Calculated properties

Formula & Space group & Case & Theory & Remark & Result \\
\hline
O-vacancy defect with 2 added H near the interface of amorphous SiO2 on amorphous InGaZnO4, model 2 & - & at a depth of 1.7 Å in amorphous SiO2 from interface 1 & DFT-r2SCAN & one site in one model; not checked against measurements & binding energy relative to 2 separated H interstitials 5.0 Å deep in amorphous SiO2 (positive for binding), with the Fermi level at the a-InGaZnO4 CBM 2.17 eV \\
isolated neutral Rb–Os atom pair & - & lowest state found, E(AB) − E(A) − E(B) & scalar-relativistic ωB97M-V & not checked against measurements & E_int at R = 0.8 Å 595.8 eV; E_int at R = 0.9 Å 367.3 eV; E_int at R = 1 Å 229.6 eV \\
gaseous ZnH(OH) & - & name: hydrido(hydroxo)zinc & binary-encounter-Bethe (BEB) theory on Hartree-Fock orbitals with an ωB97M-V threshold & not checked against measurements & peak total electron-impact ionisation cross-section 5.12 Å²; electron ionization (EI) cross-section peak energy 90 eV \\
substitutional O on one Se site with an adjacent Se vacancy on the opposite side of free-standing monolayer 2H-MoSe2 & - & - & rev-vdW-DF2 & such values missed their lab check & charge-state transition level (+/0) referenced to the VBM -0.27 eV; donor ionization energy (+/0) 1.76 eV; position of the +1/0 defect transition level relative to E_vac -5.80 eV; acceptor ionization energy (0/-) 1.38 eV; charge-state transition level (0/-) under the CBM 0.11 eV; position of the 0/-1 defect transition level relative to E_vac -4.15 eV \\
reaction BCl(NH2)2⁺(g) → B(NH2)2(g) + Cl⁺(g) & - & - & ωB97M-V//ωB97X-D3(BJ) & not checked against measurements & dissociation energy at 0 K 8.75 eV \\
amorphous InGaZnO4 & - & Zn atom (bonded to 4 O; 3.07 Å from the defect) at an O vacancy holding one H (charge -1; as H on metal; the missing O was bonded to 2 In, 1 Ga and 1 Zn; nearest metals Zn at 1.6 Å, Ga at 2.2 Å, In at 2.4 Å, Ga at 3.1 Å and In at 3.3 Å) & LAK on r²SCAN geometries & such values missed their lab check; a learned potential made the glass; metals trap two of the electrons, and in HSE06 such forms are almost never as stable as charge +1; the sign means little, as η is near 1 & electric quadrupole interaction constant C_Q(⁶⁷Zn) -20.2 MHz \\
wurtzite GaN & P63mc & vacancy of Ga next to a vacancy of N, charge +2, spin 1, about Cs symmetry, nucleus: N with 4 Ga at 1.94 to 1.95 Å, 3.0 Å from the atom with the most spin, mean of 2 alike & PBEsol on HSE06 geometries & - & ¹⁴N isotropic hyperfine coupling constant 1.43 MHz; dipolar hyperfine coupling T of ¹⁴N (A∥ = A_iso + 2T) 1.21 MHz; ¹⁴N NQCC -0.10 MHz; Voronoi spin population of the atom 0.045 electrons \\
monoclinic ZrO2 & P21/c & As on Zr's site, charge -1, no free-carrier scattering, 1e20 defects/cm³ & PBEsol (partly with r²SCAN force constants) + T-matrix and Boltzmann transport & the same calculation in r2SCAN missed its lab check on dopants that give free carriers; the host's anharmonic force constants fit less well than usual & mean phonon-defect scattering rate τ⁻¹ at 1.5 THz from the mass perturbation VM alone 0.017 ns⁻¹; mean phonon-defect scattering rate τ⁻¹ at 2 THz from the mass perturbation VM alone 0.056 ns⁻¹; mean phonon-defect scattering rate τ⁻¹ at 3 THz from the mass perturbation VM alone 0.41 ns⁻¹; mean phonon-defect scattering rate τ⁻¹ at 4 THz from the mass perturbation VM alone 1.4 ns⁻¹; mean phonon-defect scattering rate τ⁻¹ at 6 THz from the mass perturbation VM alone 4.1 ns⁻¹; mean phonon-defect scattering rate τ⁻¹ at 8 THz from the mass perturbation VM alone 4.7 ns⁻¹ \\
hexagonal wurtzite Al0.67Sc0.33N with compensating cation and N vacancies at sublattice site fractions of 2.08% and 2.08% respectively & - & stress-free, one Al31Sc16N47 SQS, homogeneous ferroelectric reversal along the path through the layered-hexagonal nonpolar reference & DFT (LDA) & not checked against measurements & ferroelectric switching energy barrier 24.9 meV per formula unit; relative energy of the reversed state (initial state = 0, dopants not redistributed) -4.7 meV per formula unit \\
reaction Al(CH3CH(CH2)CH3)2(CH3CH(CH3)O)* → Al(CH3CH(CH2)CH3)(CH3CH(CH3)O)* + CH3CH(CH2)CH3* on Al-terminated γ-TiAl(110) & - & - & r²SCAN+rVV10//rev-vdW-DF2 & the same calculation in rev-vdW-DF2 missed its lab check; the slab's lower magnetic state isn't used & barrier height from the adsorbed reactant to the transition state 0.11 eV; TS energy vs. gas-phase reactant -2.16 eV \\
amorphous In-Ga-O with In:Ga = 1:1 & - & O atom (bonded to 2 In and 1 Ga; 2.86 Å from the defect) at an O vacancy (charge 0; the missing O was bonded to 1 In and 2 Ga; nearest metals Ga at 1.4 Å, Ga at 1.6 Å, In at 2.6 Å, In at 3.8 Å and In at 3.9 Å) & DFT-r2SCAN & not checked against measurements; a learned potential made the glass; with the core hole its sign may differ & initial-state ΔBE(O 1s) vs. the O mean in the defect-free film -0.40 eV; initial-state chemical shift of the O 1s XPS binding energy from the same atom's defect-free value 0.03 eV \\
the gas-phase reaction Be(OEt)2 → Be(OH)(OEt) + C2H4 & - & - & CCSD(T)//PBE0-D3(BJ) & not checked against measurements & HTS − H_reactants at 298 K, single step 272.5 kJ mol⁻¹ \\
cleavage of the Ge–Ge bond in GeH(GeH3)2-GeH3 (Ge cluster model) by HF in aqueous solution & - & 3 more waters included explicitly, 1 mol dm⁻³ etchant, proceeds directly with no adduct & LC-ωPBE-D3(BJ)/SMD//B3LYP-D4 & this method missed its lab check & free energy of the pre-reaction complex with respect to the isolated reactants at 25 °C 25.1 kJ mol⁻¹; Gibbs energy of activation Δ‡G at 25 °C referenced to the separated reactants (Ge–F bond making, Ge–Ge bond breaking, 4 hydrogen transfers) 177.0 kJ mol⁻¹; product-complex free energy at 25 °C, referenced to the free reactants 45.0 kJ mol⁻¹ \\
wurtzite GaN with 4.17% B on the cation sublattice & - & (0001) film, εxx = εyy = -2%, single SQS cell (Ga46B2N48), single ferroelectric domain & DFT (LDA) & not checked against measurements & elastic constant C11 412 GPa; elastic constant C12 172 GPa; elastic constant C13 113 GPa; elastic constant C33 465 GPa; elastic constant C44 96 GPa \\
the gas-phase ion-pair formation e⁻ + Zr(SiH3)4 → Zr(SiH3)3⁺ (rearranged) + SiH3⁻ + e⁻ & - & - & r²SCAN-D4//ωB97X-D3(BJ) & not checked against measurements & 0 K thermochemical limit for the reaction 6.73 eV \\
a-SiO2 (4.1 OH/nm²) & - & bis(ethylbenzene)molybdenum adsorbed on a full inhibitor layer of (dimethylamino)trimethylsilane (bound by SiMe3(NMe2) + H* → SiC3H9* + C2H7N; 2.8 per nm²), 1.45 nm² periodic slab, gas held at 10 Pa & transition-state theory on rev-vdW-DF2//r²SCAN+rVV10 & not checked against measurements; one patch of a glass that a learned potential made; the slab has a lower form; with estimated vibrations & lg θeq for molecular adsorption at 250 °C, with no reactions considered -9.5 \\
amorphous 5:1:3 indium-gallium-zinc oxide & - & O atom (bonded to 2 In and 2 Zn; to 2 In and 3 Zn without the defect; 3.06 Å from the defect) at interstitial H (charge -1; as a hydroxyl; nearest metals Zn at 2.6 Å, In at 2.6 Å, Zn at 3.0 Å, In at 3.0 Å and In at 3.2 Å) & DFT-r2SCAN & not checked against measurements; a learned potential made the glass; it may ionize in a larger cell; metals trap two of the electrons, and in HSE06 such forms are almost never as stable as charge +1; includes a lasting rearrangement of the glass; without the cell's charged background, about 0.2 eV higher per unit of positive charge; with the core hole its sign may differ & initial-state ΔBE(O 1s) vs. the O mean in the defect-free film -0.09 eV; initial-state chemical shift of the O 1s XPS binding energy from the same atom's defect-free value 0.14 eV \\
otherwise H-passivated (110) surface of Ge & - & band of the Ge-H stretch of GeH bonded to four Ge (one mode per cell) at the reacting site after the step GeH3* → GeH* + H2(g) (at two bonded surface atoms (Ge-GeH3 and Ge-H)), 1.4 nm² surface cell & DFT-PBEsol & the product may have lower forms & mean bond distance of the stretching bonds 1.556 Å \\
elementary step MoOI4* + * → MoI4* + O* on tetragonal MoSi2(112) with Si termination & - & - & harmonic transition-state theory on r²SCAN+rVV10//rev-vdW-DF2 & the same calculation in rev-vdW-DF2 missed its lab check on barriers; an earlier saddle may be higher & common logarithm of the rate constant of the back reaction in s⁻¹ per site, at 300 °C and unit coverages 8.0; log10 of the reactive uptake coefficient per gas-surface collision at T = 300 °C 0.0 \\
second transition state in the aqueous cleavage of the Si-O bond of Si(OH)2F-OSi(OH)3 (a cluster model of SiO2) by HO2⁻ (keeping its O-O bond) & - & 3 further explicit waters, etchant at 1 mol/L, associative path; at this point: Si-O breaks & ωB97M-V/SMD//B3LYP-D4 & - & Si(central)–O(leaving) Wiberg index 0.21; central Si atomic charge (IAO) 1.93 e; IAO atomic charge on the departing O atom -1.03 e \\
N dangling bond (back-bonded to two Si) near the nitrided SiO2/Si(110) interface & - & 0.3 Å into the amorphous SiO2 from interface 2, total charge 0, reaction: N• + H2 → N-H + H & r²SCAN+rVV10 + transition-state theory with a kT/h prefactor & one path at one site in one model; the released atom ends up bonded, not free; not checked against measurements & base-10 logarithm of the zero-point-corrected forward rate in s⁻¹ at 125 °C 6.4; base-10 logarithm of the zero-point-corrected forward rate in s⁻¹ at 400 °C 9.3; log10 of the backward rate constant in s⁻¹, including ZPE correction, at 125 °C -3.3; log10 of the backward rate constant in s⁻¹, including ZPE correction, at 400 °C 3.5 \\
gaseous Ga(NEt2)3 & - & name: tris(diethylamido)gallium & PBE0-D3(BJ)//ωB97X-D3(BJ) & not checked against measurements & AIE 6.75 eV; AEA 0.07 eV; vertical detachment energy of the anion 1.11 eV \\
gas-phase reaction AlFI2 → AlI2 + F & - & - & rev-vdW-DF2//PBE0-D3(BJ) & not checked against measurements & molar reaction enthalpy at 298 K 624.5 kJ mol⁻¹ \\
thermal atomic layer deposition of Mo on Mo(110) using Mo((CH3)3CN)2(N(CH3)2)2 followed by HCHO & - & doses: 10 Pa for 2 s then 100 Pa for 10 s, with 5 s purges & a mean-field microkinetic model on optB88-vdW//rev-vdW-DF2 (worse than guessing on published processes) & this model missed its lab check; the model has no sink for the precursor's carbon, so any that stays limits growth; saturation is unsure, as dense layers rebuild the surface; no growth of Mo, with solid C favoured; that may be false, as this functional puts deposition too far uphill & net number of Mo atoms deposited per unit area per cycle at 100 °C 0.00 atoms/nm²; net number of Mo atoms deposited per unit area per cycle at 200 °C 0.00 atoms/nm²; net number of Mo atoms deposited per unit area per cycle at 300 °C 0.00 atoms/nm²; net number of Mo atoms deposited per unit area per cycle at 400 °C 0.00 atoms/nm² \\